* a CuInP2S6-type monolayer of AgBiP2Se6 at the transition state of uniform reversal with its dipole opposite to the polar form's, the polar form is taken with its dipole pointing up, in an applied vertical field D/ε0, positive upward, atoms held fixed: LDA (remark: not checked against measurements) energy relative to its polar form at 2 V/nm 77.87 meV per 10-atom cell